rutile TiO2 (P42/mnm), interstitial Ni | r²SCAN (remark: a lower state may be missing) | unpaired electron count at charge +4 0.0 | unpaired electron count at charge +3 1 | unpaired electron count at charge +2 2 | unpaired electron count at charge 0 0.0 | local magnetic moment on the Ni atom in charge state +3, within its PAW sphere 0.81 Bohr magnetons | local magnetic moment on the Ni atom in charge state +2, within its PAW sphere 1.54 Bohr magnetons
beta-silicon nitride, substitutional Ga on the Si site (GaSi) | r²SCAN | unpaired electron count at charge 0 1 | unpaired electron count at charge -1 0.0 | local magnetic moment on the Ga atom in charge state 0, within its PAW sphere -0.01 Bohr magnetons
α-AlF3 (R-3c), In on Al's site | r²SCAN | unpaired electron count at charge 0 0.0 | unpaired electron count at charge -1 1 | unpaired electron count at charge -2 0.0 | local magnetic moment on the In atom in charge state -1, within its PAW sphere 0.47 Bohr magnetons
bixbyite indium oxide, substitutional Ba on the In site (BaIn), at the 8a Wyckoff position with 6 O nearest neighbours, average distance 2.18 Å | r²SCAN | unpaired electron count at charge 0 1 | unpaired electron count at charge -1 0.0
2H-molybdenum diselenide (P6₃/mmc, no. 194), substitutional Al on the Mo site (AlMo) | r2SCAN+rVV10 (remark: the spin is unsure) | unpaired electron count at charge 0 1 | unpaired electron count at charge -1 2 | unpaired electron count at charge -2 1 | unpaired electron count at charge -3 0.0 | local magnetic moment on the Al atom in charge state 0, within its PAW sphere 0.00 Bohr magnetons | local magnetic moment on the Al atom in charge state -1, within its PAW sphere 0.00 Bohr magnetons
monoclinic Al₃YN₄ (Cm, no. 8), substitutional Cr on the Y site (CrY), ordered alloy | r²SCAN | unpaired electron count at charge +3 0.0 | unpaired electron count at charge +2 1 | unpaired electron count at charge +1 2 | unpaired electron count at charge 0 3 | unpaired electron count at charge -1 4 | local magnetic moment on the Cr atom in charge state +2, within its PAW sphere 1.05 Bohr magnetons
Si (silicon), Cu in an interstitial position (Cuᵢ) | r²SCAN (remark: the spin is unsure; a lower state may be missing) | unpaired electron count at charge +1 0.0 | unpaired electron count at charge 0 1 | local magnetic moment on the Cu atom in charge state 0, within its PAW sphere 0.09 Bohr magnetons
sinoite (disilicon dinitride oxide), substitutional Re on the Si site (ReSi) | r²SCAN (remark: the spin is unsure) | unpaired electron count at charge +2 1 | unpaired electron count at charge +1 2 | unpaired electron count at charge 0 1 | unpaired electron count at charge -2 1 | unpaired electron count at charge -3 0.0 | unpaired electron count at charge -4 1